Compound & Symmetry & System & Functional & Remark & Result \\
\hline
LaZnHfAs3 & P21/m & - & PBEsol & - & density of states within about 0.4 eV of the Fermi level 0.152 states/eV per atom \\
SrCu & Pnma & - & OFR2 & - & density of states within about 0.4 eV of the Fermi level 0.567 states/eV per atom \\
Nb4WC2N3 & P3m1, no. 156 & - & PBEsol & - & density of states within about 0.4 eV of the Fermi level 0.334 states/eV per atom \\
TiW3N4 & Imm2, no. 44 & N_i^{0}, supercell of 32 atoms & optB88-vdW & - & density of states within about 0.4 eV of the Fermi level 0.350 states/eV per atom \\
YRhAu2 & I-4m2 & neutral Xe interstitial, 32-atom cell & HSE06 & doubtful: a label or description may not fit the structure that was computed & density of states within about 0.4 eV of the Fermi level 0.293 states/eV per atom \\
Zr2Si & I4/mcm, no. 140 & - & HISS & - & density of states within about 0.4 eV of the Fermi level 0.342 states/eV per atom \\
In2SnGeTe4 & P2/m, no. 10 & - & HSE06 & - & density of states within about 0.4 eV of the Fermi level 0.339 states/eV per atom; shear modulus (Hill average) 16.99 GPa; Young's modulus (Hill average) 45.43 GPa; Poisson's ratio (Hill average) 0.337 \\
HfIrRhSn & I-4m2 & - & LDA (VWN) & doubtful: the average over energy may be far from the value at the Fermi level itself, and can even change the other way & density of states within about 0.4 eV of the Fermi level 0.536 states/eV per atom \\
ScCoCuSn & F-43m & neutral Sn-on-Sc antisite, 32-atom cell & r2SCAN+rVV10 & doubtful: the cells may differ in a second way, such as a distortion that only some of them made, so their differences needn't come from the stated change & density of states within about 0.4 eV of the Fermi level 0.616 states/eV per atom \\
Ag3Al & C2/c, no. 15 & V_Ag^{0} (next to 8 Ag and 4 Al), supercell of 32 atoms & N12 & - & density of states within about 0.4 eV of the Fermi level 0.304 states/eV per atom \\
Mg3Y3Cu2Zn & P31m, no. 157 & Ni_Cu, substitution level 1/6 & PBEsol & - & density of states within about 0.4 eV of the Fermi level 0.776 states/eV per atom \\
L12 Pt3Sn & Pm-3m, no. 221 & Cu_Sn, doped with 12.5% copper & vdW-DF-cx & - & density of states within about 0.4 eV of the Fermi level 0.518 states/eV per atom \\
YCuIn & P-62m, no. 189 & - & r2SCAN & - & density of states within about 0.4 eV of the Fermi level 0.472 states/eV per atom \\
TaCo2Ni & P4/mmm, no. 123 & Ni_Ta^{0}, supercell of 32 atoms & PBEsol & - & density of states within about 0.4 eV of the Fermi level 0.877 states/eV per atom; spin polarisation near the Fermi level -46.55 %; net spin moment of the cell 10.72 μB; largest spin moment on one atom 0.860 μB \\
TiNbAlN & P-6m2 & neutral Ti vacancy, 32-atom cell & LDA & - & density of states within about 0.4 eV of the Fermi level 0.461 states/eV per atom \\
Hf2Si & I4/mcm, no. 140 & Sn_Si, substitution level 1/8 & PBEsol & - & density of states within about 0.4 eV of the Fermi level 0.470 states/eV per atom \\
Th5Pb3 & P6_3/mcm, no. 193 & Zr_Th (8-fold site), substitution level 1/20 & HSE06 & - & density of states within about 0.4 eV of the Fermi level 0.547 states/eV per atom \\
CSn3 & Pmmn, no. 59 & - & PBEsol & - & density of states within about 0.4 eV of the Fermi level 0.370 states/eV per atom \\
LaAl3Ge2 & P6_3/mmc, no. 194 & - & rev-vdW-DF2 & doubtful & density of states within about 0.4 eV of the Fermi level 0.425 states/eV per atom \\
PtAgBi2O6 & R3, no. 146 & V_O^{0} (4-fold site), supercell of 30 atoms & PBEsol & - & density of states within about 0.4 eV of the Fermi level 0.342 states/eV per atom \\
güggenite (MgCu2O3) & - & P_Mg, doped with 25% phosphorus & HSE06 & - & density of states within about 0.4 eV of the Fermi level 0.309 states/eV per atom \\
TiPt3S3Te4Se & Cm, no. 8 & - & rev-vdW-DF2 & - & density of states within about 0.4 eV of the Fermi level 0.320 states/eV per atom; energy of mixing from TiPt3S3Se5 and TiPt3S3Te5 in the Cm structure 4.066 meV/atom \\
La2Ir4AsP3 & P-4m2 & Pb substituting for As, 1 in 4 & HISS & - & density of states within about 0.4 eV of the Fermi level 0.291 states/eV per atom \\
IrAu2Zn5 & Fmmm, no. 69 & - & LDA & - & density of states within about 0.4 eV of the Fermi level 0.273 states/eV per atom \\
SrIrZnSn & R3m, no. 160 & Sb_Sn, substitution level 1/8 & r2SCAN+rVV10 & - & density of states within about 0.4 eV of the Fermi level 0.399 states/eV per atom \\
CaCdO2 & P4/mmm, no. 123 & - & AM05 & - & density of states within about 0.4 eV of the Fermi level 0.079 states/eV per atom \\
AuCu I & - & Pt_Au, substitution level 1/16 & optB88-vdW & - & density of states within about 0.4 eV of the Fermi level 0.278 states/eV per atom \\
Sr2TiOsO6 & Fm-3m, no. 225 & V_O^{0}, supercell of 40 atoms & PBEsol & - & density of states within about 0.4 eV of the Fermi level 0.489 states/eV per atom \\
Ir3Ge & I4/mcm, no. 140 & Ru_Ir (12-fold site), doped with 16.7% ruthenium & MS0 & - & density of states within about 0.4 eV of the Fermi level 0.742 states/eV per atom \\
Sn4AsTe2S & P2/m, no. 10 & - & PBEsol & - & density of states within about 0.4 eV of the Fermi level 0.383 states/eV per atom \\
Bi3Se3O & P6_3/m, no. 176 & - & HSE06 & doubtful & density of states within about 0.4 eV of the Fermi level 0.250 states/eV per atom \\
BaMg2AuSi & I4mm & Zn substituting for Au, 1 in 5 & PBEsol & - & density of states within about 0.4 eV of the Fermi level 0.424 states/eV per atom \\